{"formula": "InGaPSb", "sg": "#156", "case": "biaxially strained by -1% in the (0001) plane", "xc": "DFT (r2SCAN)", "frequency of the lowest Γ-point optical mode (negative values denote imaginary frequencies) [cm-1]": 41.10}
{"formula": "SrZn2GaGe", "sg": "#107", "xc": "DFT-LDA", "E_form [eV atom⁻¹]": -0.4}
{"formula": "HfMoB2", "sg": "#38", "xc": "DFT (PBEsol)", "average volume per atom [A^3/atom]": 11}
{"formula": "Sc4BiSb3S4", "sg": "#107", "xc": "PET-OMat-S (machine-learned potential)", "shear modulus (VRH average) [GPa]": 35.13, "VRH-averaged elastic modulus E [GPa]": 87.71, "elastic stiffness constant C11 [GPa]": 139.5, "elastic stiffness constant C12 [GPa]": 26.48, "elastic stiffness constant C13 [GPa]": 24.48, "elastic stiffness constant C33 [GPa]": 99.74}
{"formula": "MgCd2WO6", "sg": "#146", "case": "at a pressure of 7.5 GPa", "xc": "DFT (r2SCAN)", "frequency of the lowest Γ-point optical mode (negative values denote imaginary frequencies) [cm-1]": 28.53, "mean high-frequency relative permittivity": 4.954, "directionally averaged long-wavelength refractive index": 2.226, "ne − no": -0.033}
{"formula": "Nb2Ni2GeSi", "sg": "#99", "xc": "MACE-MPA-0 (machine-learned potential)", "E_form [eV atom⁻¹]": -0.6}
{"formula": "CsYTe2", "sg": "#164", "xc": "DFT (PBEsol)", "direction-averaged hole mass mh (harmonic mean) [m₀]": 0.318, "shear modulus (VRH average) [GPa]": 16.14, "VRH-averaged elastic modulus E [GPa]": 40.86, "elastic stiffness constant C11 [GPa]": 47.15, "elastic stiffness constant C12 [GPa]": 17.96}
{"formula": "BaPdSiGe2", "sg": "#107", "xc": "MS0", "E_form [eV atom⁻¹]": -0.5}